Simulation summary

With HSE06 ΔSCF on r2SCAN+rVV10 geometries, we obtain for a surface Si atom (bonded to 3 N, and to C of the adsorbate; 0.3 Å below the adsorbate-free surface's top heavy atom) beside reacted Pt(MeCp)Me3 (split into C9H15Pt (on N and Si) and H (on N)) on clean (0001) surface of β-Si3N4 (adsorbed at a surface density of 0.67 × 10¹⁴ per cm²) (remark: its lab check passed, but had no case like this; the surface is metastable, as it has a lower form; other products may be lower) a Si 2p3/2 BE (vs. E_vac of the adsorbate-free surface, one-point calibration to experiment) of 106.39 eV and a Si 2p3/2 binding energy shift relative to the substrate peak of -0.42 eV.
With PBEsol ΔSCF on r2SCAN+rVV10 geometries, we obtain for a Si atom (in C6H18BiClSbSi2; bonded to 3 C and Sb; one of 2 alike) of the adsorbed product of the step O-BiCl2* + Sb(SiMe3)3 → O-BiCl(Sb(SiMe3)2)* + SiMe3Cl (earlier: BiCl3 binds at O-H and loses Cl as HCl) on α-cristobalite SiO2(101) with 4.9 single silanols per nm² (coverage 0.61 per nm²) (remark: its lab check passed, but had no case like this; the product may have lower forms; less sure, as electrons probably drifted into a level that the hole pulls down) a Si 2p3/2 BE (vs. E_vac of the adsorbate-free surface, one-point calibration to experiment) of 105.45 eV and a Si 2p3/2 binding energy shift relative to the substrate peak of -2.95 eV.
Calculations on a surface Si atom (bonded to H, 4 Ni and Si; 0.1 Å above the adsorbate-free surface's top heavy atom) beside intact adsorbed AlHMe2 on bare NiSi (010) substrate (Pnma axes, b < a, c) (adsorbed at a surface density of 0.89 × 10¹⁴ per cm²) with PBEsol ΔSCF on r2SCAN+rVV10 geometries (remark: its lab check passed, but had no case like this; the thin slab distorts; the surface is metastable, as it has a lower form; partly dissociated, with a bond stretched by over 18%; at best metastable, as a reacted form is lower) yield an E_B(Si 2p3/2) (E_F = 0, calibrated to one experimental line) of 99.64 eV and a Si 2p3/2 binding energy shift relative to the substrate peak of -0.12 eV.
Calculations on a surface Si atom (bonded to 3 Si, and to C of the adsorbate; 0.2 Å above the adsorbate-free surface's top heavy atom) beside reacted GaMe3 (split into C2H6Ga (on Si) and CH3 (on Si)) on bare Si(111), with adatoms and rest atoms (2×2) (coverage 0.65 per nm²) with HSE06 ΔSCF on r2SCAN+rVV10 geometries (remark: its lab check passed, but had no case like this; the real surface's full reconstruction is left out; other products may be lower) yield a Si 2p3/2 BE (vs. E_vac of the adsorbate-free surface, one-point calibration to experiment) of 104.65 eV and a Si 2p3/2 binding energy shift relative to the substrate peak of 0.55 eV.